Calculated properties

At the HISS level, an As vacancy near the interface of Al2O3 on cation-terminated In0.5Ga0.5As(001) (7.9 Å into the In0.5Ga0.5As from interface 1, the upper cation-terminated (001) face of In0.5Ga0.5As against Al2O3, at a site bonded to 2 Ga + 2 In) (remark: one site in one model; one charge is only metastable; not converged with the cell's size; the same calculation in HSE06 missed its lab check) shows a transition level above valence band of In0.5Ga0.5As (+1/-1) of 0.95 eV, a transition level above valence band of In0.5Ga0.5As (0/-1) of 0.94 eV and a transition level above valence band of In0.5Ga0.5As (-1/-2) of 1.39 eV.